Calculated properties

crystal	space group	functional	remark	result	observed
Ba4Pt3Cu	Pmm2	r2SCAN	-	electric field gradient Vzz at Cu -5.23 ×10²¹ V/m²; η of the EFG at Cu 0.95; absolute value of the nuclear quadrupole coupling constant of copper 27.8 MHz; highest ν_NQR(Cu) 15.9 MHz	-
NaAgS5	P2/c	r2SCAN+rVV10 shifted to the HSE06 gap	-	n∞ 2.25; electronic contribution to the dielectric constant 5.08; real part of the complex refractive index at 589 nm 2.41; long-wavelength Δn 0.355; birefringence (λ = 589 nm) 0.456; photon energy hν at the 1 per micron onset of direct absorption 2.38 eV	-
Li2PbGeSe4	Cm	r2SCAN	-	energy separation between the two highest valence bands 0.19 eV	-
C11H14N2O	C2/c	r2SCAN+rVV10	-	energy above hull (E_hull) 181 meV per atom; cohesive energy (E_coh) 4.75 eV atom⁻¹; ρ_calc 1.27 g/cm3	-
Tl2AgFeF6	R-3	r2SCAN+U shifted to the HSE06 gap	-	n∞ 1.81; electronic contribution to the dielectric constant 3.26; real part of the complex refractive index at 589 nm 1.85; long-wavelength Δn 0.012; birefringence (λ = 589 nm) 0.013; V-number 27	-
K2LaCeTe4	P2/m	r2SCAN+rVV10	-	average Bader volume per K atom 22.6 Å3; average Bader volume per La atom 23.8 Å3; average Bader volume per Ce atom 23.1 Å3; average Bader volume per Te atom 53.1 Å3	-
MgCo2Ga	P4/mmm	r2SCAN	With all its spins parallel, the crystal lies 54 meV per spin above this order in r2SCAN, which is far less than in the model. So its spins don't follow the model, and none of these values can be relied on	⟨μ_spin(Co)⟩ including induced moments 1.12 μ_B	-
cadmium diphosphide	P2_1/c	HSE06	-	calculated band gap Eg 1.18 eV	CdP2 (phase not stated): band gap = 2.02 eV